At the r2SCAN meta-GGA level, Co₆PtNi in C2/m (+2.4% [100] uniaxial strain, lateral dimensions fixed) shows a total magnetic moment per atom of 1.55 Bohr magnetons per atom.

According to HSE06 hybrid DFT, W2Ru7Co in P3m1 (+4.5% shear strain between [1-100] and [0001]) (remark: doubtful: the cells may be in different spin or electronic states, so their differences needn't come from the stated change) has a total magnetic moment per atom of 0.17 Bohr magnetons per atom.

According to HSE06 hybrid DFT, Li2MnGeSe4 in I-42m (spins parallel) has a total magnetic moment per atom of 0.62 Bohr magnetons per atom.

At the vdW-DF2 level, titanium tritelluride in P4/mmm shows a total magnetic moment per atom of 0.50 Bohr magnetons per atom.

According to DFT-LDA, NbRuCoAl in F4̄3m has a total magnetic moment per atom of 0.16 Bohr magnetons per atom.

According to PBEsol+U+SOC, GdSn₃ in P4/mmm has a total magnetic moment per atom of 0.00 Bohr magnetons per atom.

According to MGGAC, Hf₃Cr₅ in Cmmm (remark: doubtful) has a total magnetic moment per atom of 0.70 Bohr magnetons per atom.

According to r2SCAN meta-GGA, Cr6FePt5 in Immm (remark: doubtful) has a total magnetic moment per atom of 0.60 Bohr magnetons per atom.

At the PBEsol+SOC level, titanium(III) oxide in Ia3̄ shows a total magnetic moment per atom of 0.34 Bohr magnetons per atom.

At the r²SCAN-L level, Fe4Ir in I4/m shows a total magnetic moment per atom of 2.18 Bohr magnetons per atom.

According to PBEsol+SOC, PuGa in I4/mmm (+2.25% strain applied along the [110] axis) has a total magnetic moment per atom of 2.49 Bohr magnetons per atom.

At the B1WC level, CdVF₆ in Fm3̄m (FM state) shows a total magnetic moment per atom of 0.12 Bohr magnetons per atom.